DFT results

With vdW-DF-cx, we obtain for a (100)-oriented surface of Sr4BiSb in I4mm, tetragonal (10.0 Å film) a theoretical bandgap of 0.00 eV.

Calculations on ordered Co2Hf0.5Zr0.5Si1.5Ge0.5 in Amm2, orthorhombic with PBEsol yield a theoretical bandgap of 0.00 eV.